* CsCl-type AlNi, Zn_Al defect, substituted fraction x = 1/16: LDA average DOS within approximately ±0.4 eV of the Fermi level 0.453 states/eV per atom
* Mg2HgZnO4 (space group P4/mmm), Zn_Mg^0 defect, 32-atom supercell: PBEsol average DOS within approximately ±0.4 eV of the Fermi level 0.086 states/eV per atom